Simulation summary

BaPt2In [P63/mmc], Rb substituting for Ba, 1 in 8 / r²SCAN / density of states within about 0.4 eV of the Fermi level 0.380 states/eV per atom
Nb3Pd [Pm-3n], point defect V_Pd⁰, 32-atom cell / GGA-PBEsol / density of states within about 0.4 eV of the Fermi level 1.109 states/eV per atom
SrMg2Pt [R3m] / BEEF-vdW / density of states within about 0.4 eV of the Fermi level 0.578 states/eV per atom
ZrNbMoN3 [P-3m1] / GGA-PBEsol / density of states within about 0.4 eV of the Fermi level 0.401 states/eV per atom
UAl3 [Pm-3m], neutral Al vacancy, 32-atom cell / HSE06 / density of states within about 0.4 eV of the Fermi level 0.404 states/eV per atom / net spin moment of the cell 0.000 μB / largest spin moment on one atom 2.340 μB
Ru7B3 [P63mc] / HSE06 / density of states within about 0.4 eV of the Fermi level 0.609 states/eV per atom
RuRh7Pt4 [P-3m1] / AM05 / density of states within about 0.4 eV of the Fermi level 1.405 states/eV per atom
Au5Sn [R32], substitutional vanadium on the Sn site, 1 in 4 / HISS / density of states within about 0.4 eV of the Fermi level 0.286 states/eV per atom / spin polarisation near the Fermi level 17.10 % / net spin moment of the cell 2.706 μB / largest spin moment on one atom 2.685 μB
PdFe3CuNi2 [P1] / HSE06 / density of states within about 0.4 eV of the Fermi level 0.289 states/eV per atom / spin polarisation near the Fermi level -25.99 % / largest spin moment on one atom 3.368 μB
Mn2CoGa [F-43m], point defect Ti_Co, 12.5% Ti / AM05 (remark: doubtful) / density of states within about 0.4 eV of the Fermi level 1.053 states/eV per atom / spin polarisation near the Fermi level -20.55 % / net spin moment of the cell 55.57 μB / largest spin moment on one atom 3.133 μB
HfN (hafnium nitride) [P63/mmc], point defect C_N, 1 in 24 / r²SCAN / density of states within about 0.4 eV of the Fermi level 0.231 states/eV per atom
TaNb3As2P2 [C2], neutral As vacancy (site 2 of 2), 32-atom cell / r²SCAN / density of states within about 0.4 eV of the Fermi level 0.347 states/eV per atom
SrMg4AgZn2 [R-3m], point defect Cd_Ag, 25% Cd / r2SCAN+SOC / density of states within about 0.4 eV of the Fermi level 0.387 states/eV per atom
HfPt8 [I4/mmm] / GGA-PBEsol / density of states within about 0.4 eV of the Fermi level 0.846 states/eV per atom
In7N3P3As [Cm], point defect C_P (site 1 of 3), 1 in 6 / r²SCAN / density of states within about 0.4 eV of the Fermi level 0.139 states/eV per atom
Hf8C5N3 [R-3m], point defect V_N⁰, 32-atom cell / GGA-PBEsol / density of states within about 0.4 eV of the Fermi level 0.221 states/eV per atom